Calculated properties

| Formula | Symmetry | Case | measured | Method | Remark | Result |
|---|---|---|---|---|---|---|
| MoNbS₂Se₂ | P3m1, No. 156 | neutral vacant S site (VS) (next to 3 Mo), supercell size: 24 atoms | - | r2SCAN+D3(BJ) | - | mean outward shift of the defect site's first shell of neighbours -0.011 Å; largest shift of a host atom 0.083 Å |
| MoP₄(0 0 1) surface | C2/c, No. 15 | 8.1 Å thick layer | - | PBEsol | - | density of states within about 0.2 eV of the Fermi level 0.371 states/eV per atom |
| CSi(112̄0) surface | R3̄m, No. 166 | 13.9 Å thick layer | CSi (phase not stated): mean surface energy = 2.8 J/m² (ceramic) | r2SCAN | - | surface energy 2.74 J/m² |
| S₂Sn | Fd3̄m, No. 227 | neutral vacant S site (VS), 24-site supercell, μ_S at the S-rich limit | - | RPBE | doubtful: it includes the strain energy of another functional's geometry | formation energy 1.14 eV |
| AlNbO₄(0 1 0) surface | Cmmm, No. 65 | 13.2 Å thick layer | - | PBE | - | computed smallest direct gap 1.678 eV |
| AlAs | - | film with its surfaces parallel to the (101̄0) planes, about 14 Å thick, with phosphorus in place of the outermost arsenic | - | HSE06@PBE | - | computed band gap 2.26 eV |
| TiW₂(1 0 0) surface | Fmmm, No. 69 | 6.3 Å thick layer | - | PBEsol | - | density of states within about 0.2 eV of the Fermi level 1.268 states/eV per atom |
| sulvanite-type Cu₃S₄Ta | - | - | - | MACE-MPA-0 (machine-learned potential) | - | volume 21.4 Å³ per atom |
| Ga₆La | P4/nbm, No. 125 | - | - | PBEsol | - | formation energy -0.40 eV per atom |
| HfSeTe | - | Sb substituting for Se in a sheet, 8.33% Sb | - | LDA | - | density of states within about 0.4 eV of the Fermi level 0.210 states/eV per atom |
| Mg2GeO4 | P-3m1 | neutral Mg vacancy (site 2 of 2), 28-atom cell | - | PBE | - | net spin moment of the cell 2 μB; largest spin moment on one atom 0.274 μB |
| bcc Ta(0 0 1) surface | - | 11.5 Å thick layer | Ta (Im-3m): mean surface energy = 2.5 J/m² (at the melting point) | EAM (force field) | - | surface energy 2.03 J/m² |